Calculated properties

LDA run on Cu2CdSnSSe3 (Cm) finished: lowest optical phonon at the zone centre (negative if imaginary) = 49.70 cm⁻¹
PBEsol run on InAl5P6 (C222) finished: lowest optical phonon at the zone centre (negative if imaginary) = 86.46 cm⁻¹, mean electronic relative permittivity = 8.715, mean lattice thermal conductivity at 300 K = 26.20 W/(m K), mean lattice thermal conductivity at 300 K with a single isotope of each element = 26.25 W/(m K), long-wavelength refractive index (mean over directions) = 2.952
PET-OMAD-S (machine-learned potential) run on MgHgZnSe3 (Cm) finished: lowest optical phonon at the zone centre (negative if imaginary) = 31.21 cm⁻¹, mean lattice thermal conductivity at 300 K = 1.454 W/(m K), mean lattice thermal conductivity at 300 K with a single isotope of each element = 1.467 W/(m K)
LDA run on V2Pb (I4/mmm) finished: lowest optical phonon at the zone centre (negative if imaginary) = 147.3 cm⁻¹
HISS run on CsLiGeF6 (P312), (0001)-plane biaxial strain: +3% finished: lowest optical phonon at the zone centre (negative if imaginary) = 42.70 cm⁻¹
PBEsol run on CdPbSn2S3Se (Pm), same cell size and shape as PbGeSn2S3Se finished: lowest optical phonon at the zone centre (negative if imaginary) = 43.51 cm⁻¹
HSE06 run on MoP (P-6m2), +1.6% uniaxial strain parallel to [1-100] finished: lowest optical phonon at the zone centre (negative if imaginary) = 413.4 cm⁻¹
HSE06 run on PdNi2AgSn2 (Cmmm) finished: lowest optical phonon at the zone centre (negative if imaginary) = 22.27 cm⁻¹
PBEsol run on Ga5AlP3Sb3 (P3m1) finished: lowest optical phonon at the zone centre (negative if imaginary) = 32.66 cm⁻¹, mean lattice thermal conductivity at 300 K = 13.29 W/(m K), lattice thermal conductivity across the c axis at 300 K = 16.45 W/(m K), mean lattice thermal conductivity at 300 K with a single isotope of each element = 13.50 W/(m K)
PBEsol run on Pb2SSe (I4_1/amd) finished: lowest optical phonon at the zone centre (negative if imaginary) = 31.07 cm⁻¹
BEEF-vdW run on MgCd4S5 (I-4m2) finished: lowest optical phonon at the zone centre (negative if imaginary) = 34.98 cm⁻¹
PBEsol run on Ti3N2O3 (Cmcm) finished: lowest optical phonon at the zone centre (negative if imaginary) = 128.0 cm⁻¹, mean electronic relative permittivity = 8.658, long-wavelength refractive index (mean over directions) = 2.942
PBEsol run on Ga2Te5 (I4/m), +2.25% uniaxial strain parallel to [100] finished: lowest optical phonon at the zone centre (negative if imaginary) = 59.49 cm⁻¹
PBEsol run on ZnPbAsSb (Cc), on the lattice of ZnSnAsSb finished: lowest optical phonon at the zone centre (negative if imaginary) = 30.63 cm⁻¹
r²SCAN run on SnSi7 (I-42m), under 2 GPa finished: lowest optical phonon at the zone centre (negative if imaginary) = 113.9 cm⁻¹, mean lattice thermal conductivity at 300 K = 43.45 W/(m K), lattice thermal conductivity across the c axis at 300 K = 45.75 W/(m K), lattice thermal conductivity along the c axis at 300 K = 38.85 W/(m K), mean lattice thermal conductivity at 300 K with a single isotope of each element = 47.44 W/(m K)
Stillinger-Weber (force field) run on Hg3STe2 (Cmc2_1) finished: lowest optical phonon at the zone centre (negative if imaginary) = 41.73 cm⁻¹